DFT results

- Ta4Rh4As3P [Pm]: r²SCAN mean distance from the Ta site to its first shell of neighbours 2.896 Å
- AlGaTa2O8 [Cm]: r²SCAN mean distance from the Ta site to its first shell of neighbours 1.969 Å